Fe3Li4NbO12 (space group P2, no. 3), neutral Fe_Li (site 4 of 4), 40-atom cell | HSE06 (remark: not the ground state) | theoretical widest gap in the density of states around EF 0.601 eV | theoretical energy separation between the highest filled and lowest empty states 0.601 eV | M_tot per cell 23 Bohr magnetons | maximum site-projected spin moment 4.074 Bohr magnetons
BiSb2ScTe6 (space group R3m, no. 160) | RS-DDH | theoretical widest gap in the density of states around EF 0.686 eV | theoretical energy separation between the highest filled and lowest empty states 0.686 eV